Computed values

GaN (P63mc), wurtzite structure, in biaxial tension in (10-10), equal strains in the plane, free along its normal / r2SCAN (remark: past the first instability in r2SCAN) / strain energy Es at biaxial strain ε = 14% 427.9 meV/atom / strain energy Es at biaxial strain ε = 16% 529.7 meV/atom / strain energy Es at biaxial strain ε = 18% 632.1 meV/atom / strain energy Es at biaxial strain ε = 20% 731.5 meV/atom
H interstitial near the interfaces of a Hf₀.₅Zr₀.₅O₂/SiO₂/Si(001) gate stack, upper (001) Si/SiO₂ face, interface 1, 6.5 Å into Si, bonded to 2 Si (charge +1) or 1 Si (charge -1) / HSE06 (remark: one site in one model; its depth differs with its charge; this method missed its lab check) / trap energy ET − EV for the +1/-1 transition, referenced to the Si valence band 0.79 eV / depth of the (+1/-1) transition level below the Si conduction band edge 0.34 eV / +1/-1 trap level above the valence band edge of amorphous SiO₂ 4.77 eV / E_CBM(a-SiO₂) − ε(+1/-1) 2.70 eV / +1/-1 trap level above the valence band edge of amorphous Hf₀.₅Zr₀.₅O₂ 3.91 eV / E_CBM(a-Hf₀.₅Zr₀.₅O₂) − ε(+1/-1) 1.40 eV
clean Mo(110), reaction Ru(dmbd)(CO)3 → Ru(dmbd)(CO)2* + CO* (Ru(dmbd)(CO)3 = tricarbonyl(2,3-dimethylbutadiene)ruthenium), 1.12 nm² surface unit cell, gas-phase pressure of 10 Pa / transition-state theory on rev-vdW-DF2//r²SCAN+rVV10 (remark: this method missed its lab check on sticking probabilities; a lower path may exist) / lg(k/s⁻¹) for the reaction starting from the adsorbed state, 250 °C 8.8
low-density amorphous structure of InGaZnO₄ at 5.24 grams per cubic centimetre, O atom (bonded to 3 In; to 4 In without the defect; 3.17 Å from the defect) at interstitial H (charge -1; as a hydroxyl; nearest metals Ga at 2.5 Å, Zn at 2.5 Å, In at 2.7 Å, Zn at 3.0 Å and In at 3.1 Å) / r2SCAN (remark: not checked against measurements; a learned potential made the glass; it may ionize in a larger cell; metals trap two of the electrons, and in HSE06 such forms are almost never as stable as charge +1; includes a lasting rearrangement of the glass; without the cell's charged background, about 0.2 eV higher per unit of positive charge; with the core hole its sign may differ) / ΔEB(O 1s, initial state) with respect to the pristine-film O average -0.91 eV / initial-state O 1s core-level binding energy shift relative to the same atom in the defect-free structure -0.93 eV